DFT results

Within HSE06, oxygen vacancy (V_O) close to the interface between amorphous HfO2 and amorphous SiO2 (model 2) (1.2 Å into the amorphous SiO2 from interface 1, total charge 0, reaction: Si-Si + H2O → Si-OH + H-Si) (remark: one path at one site in one model; not checked against measurements) is found to have a formation energy of the initial state from the neutral site and gas-phase H2O of -0.16 eV, a transition-state energy relative to the isolated neutral site and gas-phase H2O of 1.99 eV and an E_FS − E(site⁰) − E(H2O, gas) of -0.25 eV. Within RPBE, a normal Si-Si bond near the SiO2/Si0.25Ge0.75(001) interface (relaxed Si0.25Ge0.75) (0.7 Å into the Si0.25Ge0.75 from interface 2, total charge 0, reaction: Si-Si + H2O → Si-OH + H-Si) (remark: one path at one site in one model; the bonds that change differ from those named; the reactants have a lower arrangement; not checked against measurements) is found to have a formation energy of the initial state from the neutral site and gas-phase H2O of 0.71 eV. Within RPBE, an O vacancy near the SiO2/polar-GaN interfaces (3.0 Å into the amorphous SiO2 from interface 1, the Ga face, (0001), of GaN against SiO2, total charge 0, reaction: Si-Si + H2O → Si-OH + H-Si) (remark: one path at one site in one model; may include a change elsewhere in the stack; not checked against measurements) is found to have a formation energy of the initial state from the neutral site and gas-phase H2O of 0.28 eV, a transition-state energy relative to the isolated neutral site and gas-phase H2O of 1.26 eV and an E_FS − E(site⁰) − E(H2O, gas) of -0.58 eV. Within HISS, a near-interface Ga-O bond in amorphous SiO2/β-Ga2O3(-201) (0.0 Å into the β-Ga2O3 from interface 1, total charge 0, reaction: Ga-O + H2O → Ga-OH + H-O) (remark: one path at one site in one model; the bonds that change differ from those named; not checked against measurements) is found to have a formation energy of the initial state from the neutral site and gas-phase H2O of -0.19 eV, a transition-state energy relative to the isolated neutral site and gas-phase H2O of 0.02 eV and an E_FS − E(site⁰) − E(H2O, gas) of -0.80 eV. Within HSE06, a regular Si-Si bond near the interface of SiO2 on Si0.75Ge0.25(001) strained to Si (1.5 Å into the Si0.75Ge0.25 from interface 1, total charge 0, reaction: Si-Si + H2O → Si-OH + H-Si) (remark: one path at one site in one model; not checked against measurements) is found to have a formation energy of the initial state from the neutral site and gas-phase H2O of 0.02 eV and an E_FS − E(site⁰) − E(H2O, gas) of 0.07 eV. Within HISS, ordinary La–O bond in the vicinity of the interface of amorphous La2O3 on amorphous SiO2 (0.1 Å into the amorphous SiO2 from interface 1, total charge 0, reaction: La-O + H2O → La-OH + H-O) (remark: one path at one site in one model; the bonds that change differ from those named; not checked against measurements) is found to have a formation energy of the initial state from the neutral site and gas-phase H2O of -0.61 eV, a transition-state energy relative to the isolated neutral site and gas-phase H2O of 2.28 eV and an E_FS − E(site⁰) − E(H2O, gas) of 2.08 eV.